DFT results

BP (F-43m) with Be on 6.25% of the B sites (2.7×10²¹ cm⁻³), periodic array of neutral dopants, at the undoped r2SCAN lattice, site symmetry -43m / r²SCAN (remark: not checked against measurements) / mean bond distance between the beryllium atom and its first neighbours 2.046 Å / displacement of the Be atom from its ideal lattice site 0.00 Å / mean radius R1 of the replaced atom's first coordination shell in the dopant-free host 1.964 Å